Calculated properties

At the DLPNO-CCSD(T)/CBS//B3LYP-D4 plus ωB97M-V/SMD solvation level, the aqueous cleavage of the Si-N bond of SiF3-N(SiH3)2 (a cluster model of silicon nitride) by HF (1 further explicit water, etchant at 1 mol/L, associative path) (remark: this method missed its lab check) shows a Gibbs free energy of the third intermediate (adduct) relative to the separated reactants at 25 °C of -5.0 kJ/mol and a G(product complex) − G(separated reactants) at 25 °C of -27.1 kJ/mol.
At the LC-ωPBE-D3(BJ)/SMD//B3LYP-D4 level, Si-Si scission of Si(NH₂)₃-SiH₃ by HF₂⁻, aqueous phase, Si-rich SiN_x cluster model (associative pathway, 3 additional explicit waters, etchant concentration 1 mol/L) (remark: this method missed its lab check) shows a Gibbs free energy change ΔG from the free reactants to the 3rd intermediate (bond broken, central atom bearing a new group) at 25 °C of -15.7 kJ/mol, a Gibbs free energy of the fourth transition state (H transfer) relative to the separated reactants at 25 °C of 6.9 kJ/mol and a G(product complex) − G(separated reactants) at 25 °C of -121.0 kJ/mol.
According to LC-ωPBE-D3(BJ)/SMD//B3LYP-D4, Ti–O bond cleavage in Ti(OH)F₂-OTi(OH)₃ (a cluster model of TiO₂) by HF₂⁻ in aqueous solution (extra explicit waters: 3, etchant: 1 M, path: new group binds to the metal first) (remark: this method missed its lab check; includes the metal's uptake of water; the metal may hold too few waters; forms with a further bridge, which can be much lower, were left out) has a Gibbs free energy of the third intermediate (bond intact, new non-water ligand on the metal) relative to the separated reactants at 25 °C of -53.7 kJ/mol, a ΔG(isolated reactants → Ti–O cleavage TS4) at 25 °C of -14.6 kJ/mol and a G(product complex) − G(separated reactants) at 25 °C of -41.7 kJ/mol.
At the ωB97M-V/SMD//B3LYP-D4 level, the reaction Hf(OH)₃-OHf(OH)₃ + HO₂⁻ (aq, Hf-O cleavage, anion O-O bond kept, HfO₂ cluster model) (extra explicit waters: 3, etchant: 1 M, path: new group binds to the metal first) (remark: this method missed its lab check; includes the metal's uptake of water; the metal may hold too few waters; forms with a further bridge, which can be much lower, were left out) shows a Gibbs free energy of the third intermediate (bond intact, new non-water ligand on the metal) relative to the separated reactants at 25 °C of -158.9 kJ/mol, a ΔG(isolated reactants → Hf–O cleavage TS4) at 25 °C of -111.6 kJ/mol and a G(product complex) − G(separated reactants) at 25 °C of -126.6 kJ/mol.
At the ωB97M-V/SMD//B3LYP-D4 level, B–N bond cleavage in B(NH₂)₂–NHB(NH₂)₂ (cluster model of BN) by aqueous acid hydrolysis with H₃O⁺ (associative pathway, 3 additional explicit waters, etchant concentration 1 mol/L) (remark: this method missed its lab check) shows a Gibbs free energy of the third intermediate (adduct) relative to the separated reactants at 25 °C of -63.5 kJ/mol, a G(INT4, adduct) − G(separated reactants) at 25 °C of -17.9 kJ/mol, a free-energy difference at 25 °C (fifth intermediate, an adduct, minus separated reactants) of -44.0 kJ/mol, a ΔG(TS6, B–N cleavage) vs. separated reactants at 25 °C of -13.3 kJ/mol and a G(product complex) − G(separated reactants) at 25 °C of -41.3 kJ/mol.
At the PBE0-D3(BJ)/SMD//B3LYP-D4 level, the aqueous cleavage of the Si-O bond of Si(OSiH3)2F-OSiH3 (a cluster model of SiO2) by HF with H3O⁺ (3 further explicit waters, etchant at 1 mol/L, its parts already together, associative path) (remark: this method missed its lab check) shows a Gibbs free energy of the third intermediate (adduct) relative to the separated reactants at 25 °C of 57.5 kJ/mol.
At the ωB97M-V/C-PCM//B3LYP-D4 level, B–N bond cleavage in B(NH₂)₂–NHB(NH₂)₂ (cluster model of BN) by aqueous H₃PO₄ (associative pathway, 3 additional explicit waters, etchant concentration 1 mol/L) (remark: this method missed its lab check) shows a Gibbs free energy of the third intermediate (adduct) relative to the separated reactants at 25 °C of -19.7 kJ/mol, a ΔG(isolated reactants → B–N cleavage TS4) at 25 °C of 0.4 kJ/mol and a G(product complex) − G(separated reactants) at 25 °C of -89.3 kJ/mol.
According to ωB97M-V/C-PCM//B3LYP-D4, aluminum–oxygen bond rupture by H₂O₂ in water, with the oxygen–oxygen bond preserved, for the Al(OH)₂(H₂O)–OSi(OH)₃ cluster representing aluminum silicate (extra explicit waters: 3, etchant: 1 M, path: new group binds to the metal first) (remark: this method missed its lab check; includes the metal's uptake of water; the metal may hold too few waters; forms with a further bridge, which can be much lower, were left out) has a Gibbs free energy of the third intermediate (bond intact, new non-water ligand on the metal) relative to the separated reactants at 25 °C of 19.0 kJ/mol and a ΔG(isolated reactants → Al–O cleavage TS4) at 25 °C of 37.5 kJ/mol.
At the LC-ωPBE-D3(BJ)/SMD//B3LYP-D4 level, rupture of the Si–O linkage of Si(OH)₃–OSi(CH₃)₃ by aqueous HF accompanied by H₃O⁺, as a cluster model of a silylated oxide or low-k film (3 additional explicit water molecules, 1 M preassociated etchant, associative pathway) (remark: this method missed its lab check) shows a Gibbs free energy of the third intermediate (adduct) relative to the separated reactants at 25 °C of 35.6 kJ/mol, a ΔG(isolated reactants → Si–O cleavage TS4) at 25 °C of 42.8 kJ/mol and a G(product complex) − G(separated reactants) at 25 °C of 20.8 kJ/mol.
At the ωB97M-V/C-PCM//B3LYP-D4 level, Si-N bond breaking in silicon nitride (modeled by the cluster Si(NHSiH₃)(NH₂)₂-NHSiH₃) by an aqueous etchant of HF plus H₃PO₄ (3 additional explicit water molecules, 1 M preassociated etchant, associative pathway) (remark: this method missed its lab check) shows a Gibbs free energy of the third intermediate (adduct) relative to the separated reactants at 25 °C of -77.9 kJ/mol, a ΔG(isolated reactants → Si–N cleavage TS4) at 25 °C of -54.3 kJ/mol and a G(product complex) − G(separated reactants) at 25 °C of -93.9 kJ/mol.
At the PBE0-D3(BJ)/SMD//B3LYP-D4 level, H₃PO₄-promoted hydrolysis of the boron–nitrogen bond of B(NH₂)₂-NHB(NH₂)₂, a cluster model of BN, in water (associative pathway, 3 additional explicit waters, etchant concentration 1 mol/L) (remark: this method missed its lab check) shows a Gibbs free energy of the third intermediate (adduct) relative to the separated reactants at 25 °C of -65.3 kJ/mol, a G_rel of the 4th TS (3 hydrogen transfers, 25 °C, zero at separated reactants) of -1.2 kJ/mol, a G(INT4, adduct) − G(separated reactants) at 25 °C of -48.8 kJ/mol, a free-energy difference at 25 °C (fifth transition state, with B–N cleavage, minus separated reactants) of -5.4 kJ/mol and a G(product complex) − G(separated reactants) at 25 °C of -87.6 kJ/mol.
At the r2SCAN-D4/SMD//B3LYP-D4 level, the aqueous cleavage of the Si-N bond of SiF3-NHSiH3 (a cluster model of silicon nitride) by OH⁻ (6 further explicit waters, etchant at 1 mol/L, associative path) (remark: this method missed its lab check) shows a Gibbs free energy of the third intermediate (adduct) relative to the separated reactants at 25 °C of -74.1 kJ/mol, a ΔG(isolated reactants → Si–N cleavage TS4) at 25 °C of -63.8 kJ/mol and a G(product complex) − G(separated reactants) at 25 °C of -95.8 kJ/mol.
According to ωB97M-V/C-PCM//B3LYP-D4, the attack of HF(aq) that breaks the Si–N bond of Si(NH₂)₂(OH)-NHSiH₃ (a cluster representing silicon nitride) (associative pathway, 6 additional explicit waters, etchant concentration 1 mol/L) (remark: this method missed its lab check) has a Gibbs free energy of the third intermediate (adduct) relative to the separated reactants at 25 °C of -36.6 kJ/mol, a Gibbs free energy of TS4 (Si–F bond formation) relative to the separated reactants at 25 °C of 1.0 kJ/mol, a G(INT4, adduct) − G(separated reactants) at 25 °C of -49.1 kJ/mol, a G(TS5) − G(separated reactants) for H transfer at 25 °C of -13.5 kJ/mol, a free-energy difference at 25 °C (fifth intermediate, an adduct, minus separated reactants) of -24.6 kJ/mol and a free energy of the sixth intermediate, an adduct, with respect to the isolated reactants at 25 °C of -10.9 kJ/mol.
According to PBE0-D3(BJ)/SMD//B3LYP-D4, HF-mediated Si–O bond scission in aqueous SiF₃-OGa(OH)₂(H₂O) (a molecular model of gallium silicate) (associative pathway, 3 additional explicit waters, etchant concentration 1 mol/L) (remark: this method missed its lab check; includes the metal's uptake of water; the metal may hold too few waters; forms with a further bridge, which can be much lower, were left out) has a Gibbs free energy of the third intermediate (adduct) relative to the separated reactants at 25 °C of -15.8 kJ/mol, a G(INT4, adduct) − G(separated reactants) at 25 °C of -8.3 kJ/mol, a free-energy difference at 25 °C (fifth transition state, with Si–O cleavage, minus separated reactants) of 18.3 kJ/mol and a G(product complex) − G(separated reactants) at 25 °C of -1.7 kJ/mol.
According to PBE0-D3(BJ)/SMD//B3LYP-D4, the wet-etch step in which aqueous H₂O₂ breaks the W-O bond of the WO₃ cluster model WO₂(OH)-OWO₂OH while keeping its own O-O bond (extra explicit waters: 3, etchant: 1 M, path: new group binds to the metal first) (remark: this method missed its lab check; includes the metal's uptake of water; the metal may hold too few waters; forms with a further bridge, which can be much lower, were left out) has a Gibbs free energy of the third intermediate (bond intact, new non-water ligand on the metal) relative to the separated reactants at 25 °C of -40.2 kJ/mol, a Gibbs free energy of the fourth transition state (H transfer) relative to the separated reactants at 25 °C of 6.6 kJ/mol, a ΔG(INT4) vs. separated reactants, bond intact and a new non-water ligand on the metal, 25 °C of -21.1 kJ/mol, a free-energy difference at 25 °C (fifth transition state, with W–O cleavage, minus separated reactants) of -6.2 kJ/mol and a G(product complex) − G(separated reactants) at 25 °C of -17.5 kJ/mol.
According to PBE0-D3(BJ)/SMD//B3LYP-D4, H₃PO₄-induced splitting of Ti(OH)₃-OTi(OH)₃ (TiO₂ model cluster) at its Ti–O bond under aqueous conditions (1 further explicit water, etchant at 1 M, pathway in which the metal is attacked first by the new group) (remark: this method missed its lab check; includes the metal's uptake of water; the metal may hold too few waters; forms with a further bridge, which can be much lower, were left out) has a Gibbs free energy of the third intermediate (bond intact, new non-water ligand on the metal) relative to the separated reactants at 25 °C of -8.9 kJ/mol and a G(product complex) − G(separated reactants) at 25 °C of -8.9 kJ/mol.
At the ωB97M-V/C-PCM//B3LYP-D4 level, the wet-etch step in which aqueous H₂O₂ breaks the V-O bond of the V₂O₅ cluster model VO(OH)₂-OVO(OH)₂ while keeping its own O-O bond (extra explicit waters: 3, etchant: 1 M, path: new group binds to the metal first) (remark: this method missed its lab check; includes the metal's uptake of water; the metal may hold too few waters; forms with a further bridge, which can be much lower, were left out) shows a Gibbs free energy of the third intermediate (bond intact, new non-water ligand on the metal) relative to the separated reactants at 25 °C of -2.7 kJ/mol, a ΔG(isolated reactants → V–O cleavage TS4) at 25 °C of 35.0 kJ/mol and a G(product complex) − G(separated reactants) at 25 °C of 20.3 kJ/mol.
According to ωB97M-V/SMD//B3LYP-D4, HF-induced splitting of Si(OH)₃-OSi(OH)₃ (SiO₂ model cluster) at its Si–O bond under aqueous conditions (1 extra explicit H2O, 1 M etchant, associative mechanism) (remark: this method missed its lab check) has a Gibbs free energy of the third intermediate (adduct) relative to the separated reactants at 25 °C of 33.0 kJ/mol and a G(product complex) − G(separated reactants) at 25 °C of 7.1 kJ/mol.
At the ωB97M-V/SMD//B3LYP-D4 level, H₃PO₄-induced splitting of SiF₃-OSi(OH)₃ (SiO₂ model cluster) at its Si–O bond under aqueous conditions (associative pathway, 2 additional explicit waters, etchant concentration 1 mol/L) (remark: this method missed its lab check) shows a Gibbs free energy of the third intermediate (adduct) relative to the separated reactants at 25 °C of 35.4 kJ/mol and a G(product complex) − G(separated reactants) at 25 °C of 27.2 kJ/mol.
According to LC-ωPBE-D3(BJ)/SMD//B3LYP-D4, the H₃O⁺-promoted hydrolysis of the Si–N bond of the Si3N4 model cluster SiF₃-NHSi(OH)₃ in water (associative pathway, 3 additional explicit waters, etchant concentration 1 mol/L) (remark: this method missed its lab check) has a Gibbs free energy of the third intermediate (adduct) relative to the separated reactants at 25 °C of 7.3 kJ/mol, a ΔG(isolated reactants → Si–N cleavage TS4) at 25 °C of 30.7 kJ/mol and a G(product complex) − G(separated reactants) at 25 °C of -23.4 kJ/mol.